Calculated properties

formula & case & method & remark & ¹⁷O C_Q [MHz] \\
\hline
a-In-Zn-O (cation ratio In:Zn = 5:1) & O atom (bonded to 3 In and 1 Zn at 2.09 to 2.32 Å), pristine structure from quench run 5 & HSE06 on r2SCAN geometries & such values missed their lab check; a learned potential made the glass & 1.80 \\